Computed values

Calculations on a surface step running in the [010] direction on the (100) facet with aluminum termination of nickel monoaluminide (NiAl) [Pm-3m, #221] (vicinal (201), terrace width = 5.7 Å, step height = 1 layer, unreconstructed, minimum-energy edge termination (PBEsol, midpoint μ), CN_min = 8 (Al), Al deficit vs bulk + terraces = 0.5 atoms/period) with RPBE on rescaled PBEsol geometries (remark: such dipoles came out smaller than the few measured ones) yield a step dipole moment per repeat unit (positive when it reduces the work function) of -0.165 D.